* hydroxylated (0001) surface of wurtzite ZnO with 5.6 bridging OH groups per nm², surface O atom (bonded to H and 2 Zn; donating an H bond to F; 0.2 Å above the adsorbate-free surface's top heavy atom) beside reacted HF (split into F (on Zn) and H (on O)), surface coverage 0.92 nm⁻²: r²SCAN ΔSCF on r²SCAN+rVV10 geometries (remark: its lab check passed, but had no case like this; the slab has an unscreened polarization field; other products may be lower) final-state contribution to the O 1s core-level shift relative to the substrate peak 0.98 eV